DFT results

When [RuO(H2O)5]^2+ + H2O2 <=> [Ru(HO2)(OH)(H2O)4]^2+ + H2O (aqueous) (ligand, in any protonation state: peroxide) is calculated with PBE0-D3(BJ)/SMD//B3LYP-D4 with no outer waters (remark: not checked against measurements, and ωB97M-V/SMD's mean absolute error on binding constants is 8.1 log units), the logarithmic equilibrium constant log K at 25 °C is 4.0.

We ran LAK on r2SCAN geometries on an O atom (bonded to 1 In and 2 Ga; to 1 In, 2 Ga and 1 Zn without the defect; 2.85 Å from the defect) at interstitial H (charge -1; as a hydroxyl; nearest metals Ga at 2.4 Å, Zn at 2.5 Å, Ga at 2.7 Å, In at 2.9 Å and Zn at 3.0 Å) in low-density a-InGaZnO4 (ρ = 5.53 g/cm³) (remark: such values missed their lab check; a learned potential made the glass; metals trap two of the electrons, and in HSE06 such forms are almost never as stable as charge +1; includes a lasting rearrangement of the glass; the sign means little, as η is near 1) and found that its ¹⁷O C_Q is 4.18 MHz.